{"compound": "fluorinated MgO(111), with 13.1 bridging F per nm²", "system": "surface Mg atom (bonded to 3 F and 2 O, and to O of the adsorbate; 0.6 Å below the adsorbate-free surface's top heavy atom; one of 3 alike) beside adsorbed atomic O, coverage 1.09 per nm²", "method": "r²SCAN ΔSCF on r²SCAN+rVV10 geometries", "remark": "its lab check passed, but had no case like this; a bond of the surface opens", "ΔBE(Mg 2p3/2) vs. the substrate peak [eV]": 1.02, "initial-state contribution to the Mg 2p3/2 core-level shift relative to the substrate peak [eV]": 0.57, "final-state contribution to the Mg 2p3/2 core-level shift relative to the substrate peak [eV]": 0.45}
{"compound": "Rh(111) (clean surface)", "system": "Mg atom (in C5H5Mg; bonded to 5 C, and to 3 Rh of the surface) of reacted MgCp2 (split into C5H5Mg (on Rh) and C5H5 (on Rh)), coverage 1.01 per nm²", "method": "PBEsol ΔSCF on r²SCAN+rVV10 geometries", "remark": "not checked against measurements; other products may be lower", "core-level Mg 2p3/2 binding-energy shift (relative to Mg bonded to 10 C in gaseous MgCp2, after adding the adsorbate-free surface's work function) [eV]": -1.83}